* As on a Si site at the Si-terminated NiSi2(111)/N-terminated TiN(111) coincidence interface, one solute per 0.88 nm² of interface, lattice-matched at 7:12 surface cells with a 10.9° twist, mismatch strain of -2.8% and -2.8% taken up by TiN: RPBE (remark: not checked against measurements; an idealized interface, with no sites tried inside the TiN) solute segregation energy to the energetically preferred site from a substitutional site in bulk NiSi2 (negative if bound) -0.38 eV